Simulation summary

At the rev-vdW-DF2 level, Ni(acac)2 adsorbed on Al-terminated Ni2Al3(10-11) (acac: acetylacetonate) shows a closest Ni(ads)–Al(surf) contact of 2.30 Å, a shortest Ni(adsorbate)–Ni(surface) bond length of 2.59 Å, a closest O(ads)–Al(surf) contact of 1.81 Å, a closest C(ads)–Al(surf) contact of 2.07 Å, a r_max(C–C), adsorbate-internal bonds of 1.52 Å and a longest C–O bond in the adsorbed species of 1.48 Å.